Computed values

3C-SiC [F-43m], P at the C position (PC), P doping level: 3.7%
functional: DFT (PBE)
remark: doubtful
total spin moment m_s of the cell: 0.304 μ_B
maximum local spin moment: 0.002 μ_B

hexagonal MoSSe [P-6m2], neutral Mo monovacancy (VMo) (next to 6 S), 24-atom simulation cell
functional: r2SCAN+rVV10
remark: doubtful: the moment doesn't fit the electron count, so bands are partly filled on this k-mesh
total spin moment m_s of the cell: 2.715 μ_B
maximum local spin moment: 0.226 μ_B

hexagonal CoAl [P-6m2], Ru at the Co position (RuCo), on 1 of 18 sublattice sites
functional: DFT (PBEsol)
remark: doubtful
total spin moment m_s of the cell: 8.79 μ_B

β-Si3N4, O at the N position (ON) (site 1 of 2), on 1 of 16 sublattice sites
functional: DFT (PBE)
remark: doubtful
total spin moment m_s of the cell: 0.106 μ_B
maximum local spin moment: 0.009 μ_B

trigonal Zn3SSe2 [P3m1], As at the S position (AsS), on 1 of 4 sublattice sites
functional: DFT-LDA
remark: doubtful
total spin moment m_s of the cell: 0.193 μ_B
maximum local spin moment: 0.059 μ_B

SnSiO4 [C2221], neutral Si vacancy, 24-atom cell
functional: SCAN
total spin moment m_s of the cell: 4 μ_B
maximum local spin moment: 0.935 μ_B

monoclinic AlGaN2 [Cm], neutral interstitial Al (Al_i), 36-atom simulation cell
functional: DFT (PBEsol)
total spin moment m_s of the cell: 1 μ_B
maximum local spin moment: 0.052 μ_B

CaHCl [P63/mmc], S substituting for Cl, 1 in 8
functional: DFT-LDA
remark: doubtful: the moment doesn't fit the electron count, so bands are partly filled on this k-mesh
total spin moment m_s of the cell: 0.611 μ_B
maximum local spin moment: 0.090 μ_B

tetragonal NbTaK2O6 [P4/mmm], neutral K monovacancy (VK), 30-atom simulation cell
functional: PBE0
remark: doubtful
total spin moment m_s of the cell: 0.500 μ_B
maximum local spin moment: 0.047 μ_B

WMoO6 [P21/m], N substituting for O (site 2 of 6), 4.17% N
functional: rev-vdW-DF2
total spin moment m_s of the cell: 0.997 μ_B
maximum local spin moment: 0.431 μ_B

trigonal TiSiC2 [P3m1], Ta at the Ti position (TaTi) (site 1 of 2), on 1 of 8 sublattice sites
functional: vdW-DF-C09
remark: doubtful
total spin moment m_s of the cell: 0.002 μ_B
maximum local spin moment: 0.001 μ_B

orthorhombic Cd2Mg2STe3 [Pmm2], In at the Cd position (InCd) (next to 4 Te), on 1 of 8 sublattice sites
functional: r2SCAN+D3(BJ)
remark: doubtful
total spin moment m_s of the cell: 0.499 μ_B
maximum local spin moment: 0.123 μ_B

tetragonal ZrHf3O8 [P-4m2], Ta at the Hf position (TaHf) (site 1 of 2), Ta doping level: 8.33%
functional: LAK
total spin moment m_s of the cell: 1 μ_B
maximum local spin moment: 0.725 μ_B

Ba2ZnTeO6 [Fm-3m], Au substituting for Zn, 1 in 4
functional: DFT (PBEsol)
remark: doubtful
total spin moment m_s of the cell: 0.481 μ_B
maximum local spin moment: 0.237 μ_B

Ge5Si [P3m1], As substituting for Si (site 2 of 2), 1 in 6
functional: rVV10
remark: doubtful
total spin moment m_s of the cell: 0.303 μ_B
maximum local spin moment: 0.022 μ_B

gamma-AgI, Mn at the Ag position (MnAg), on 1 of 16 sublattice sites
functional: DFT (PBE)
remark: doubtful: the moment doesn't fit the electron count, so bands are partly filled on this k-mesh
total spin moment m_s of the cell: 4.25 μ_B
maximum local spin moment: 3.841 μ_B

monoclinic B3As2Sb [Cm], S at the As position (SAs) (site 1 of 3), on 1 of 12 sublattice sites
functional: DFT (PBE)
total spin moment m_s of the cell: 0.999 μ_B
maximum local spin moment: 0.301 μ_B

monoclinic SnGe3Si2N8 [Pm], neutral N monovacancy (VN) (site 3 of 8), 42-atom simulation cell
functional: DFT (PBEsol)
remark: doubtful: the moment doesn't fit the electron count, so bands are partly filled on this k-mesh
total spin moment m_s of the cell: 0.556 μ_B
maximum local spin moment: 0.032 μ_B

MoSeTe [P-6m2], neutral Mo vacancy (next to 6 Se), 24-atom cell
functional: rev-vdW-DF2
remark: doubtful: the moment doesn't fit the electron count, so bands are partly filled on this k-mesh
total spin moment m_s of the cell: 1.434 μ_B
maximum local spin moment: 0.221 μ_B

Ag2BrI [R3m], Se substituting for Br, 1 in 7
functional: DFT (PBEsol)
remark: doubtful: the moment doesn't fit the electron count, so bands are partly filled on this k-mesh
total spin moment m_s of the cell: 0.759 μ_B
maximum local spin moment: 0.127 μ_B

Sb4S3Te3, Br substituting for S (5-fold site) in a sheet, 1 in 6
functional: DFT (PBEsol)
remark: doubtful
total spin moment m_s of the cell: 0.295 μ_B
maximum local spin moment: 0.017 μ_B

LiIO3 [P63], W substituting for I, 1 in 6
functional: DFT (PBE)
total spin moment m_s of the cell: 1 μ_B
maximum local spin moment: 0.124 μ_B

Na2HCl [C2/m], Se substituting for Cl, under +0.5% of biaxial strain in the (10-10) plane ({211} on the underlying cubic axes), 1 in 9
functional: PBE+D3(BJ)
total spin moment m_s of the cell: 1 μ_B
maximum local spin moment: 0.882 μ_B

rhombohedral TiBaO3, neutral Ba monovacancy (VBa), 35-atom simulation cell
functional: DFT (PBEsol)
remark: doubtful: the moment doesn't fit the electron count, so bands are partly filled on this k-mesh
total spin moment m_s of the cell: 1.7 μ_B
maximum local spin moment: 0.093 μ_B